First-principles data

| Formula | Space group | System | Functional | Remark | Highest optical phonon frequency at Γ [cm⁻¹] |
|---|---|---|---|---|---|
| RbKSe | F-43m | - | LDA | without LO-TO splitting | 121 |
| Pd3Cu | Pmm2, No. 25 | - | r2SCAN | without LO-TO splitting | 227 |
| InGaAs2 | Cm | +1.5% biaxial strain in the (001) plane | MACE-MPA-0 (machine-learned potential) | without LO-TO splitting | 232 |
| SrInF6 | Fm-3m, No. 225 | fixed CaInF6 cell | HSE06 | without LO-TO splitting | 566 |